* electron-impact dissociative attachment of GaCl(OH2) gas forming Ga(OH2) and Cl⁻: ωB97M-V//ωB97X-D3(BJ) (remark: not checked against measurements) thermodynamic threshold (T = 0 K) 1.29 eV